## a-InGaZnO₄ terminated by OH at an areal density of 6.9 nm⁻², band of the rock of CH3 bonded to Si (the lower in wavenumber of 2 such; one mode per cell) at the reacting site after the step O-H* + O-SiMe2(NMe2)* → (O)2SiMe2* + HNMe2 (earlier: SiMe2(NMe2)2 binds at O-H and loses NMe2 as HNMe2), cell area 1.2 nm²
DFT-PBEsol results
remark: such values missed their lab check in r2SCAN+rVV10; one small patch, and a learned potential made the glass; the product may have lower forms
harm. freq.: 715 1/cm

## α-cristobalite SiO₂(101) surface with 4.9 single silanol groups per nm², band of the wag of NH2 bonded to Mo (one mode per cell) at the reacting site after the step O-MoOCl3* + NH3 → O-MoOCl2(NH2)* + HCl (earlier: MoOCl4 binds at O-H and loses Cl as HCl), cell area 1.6 nm²
rev-vdW-DF2 results
remark: such values missed their lab check in r2SCAN+rVV10; the product may have lower forms
harm. freq.: 825 1/cm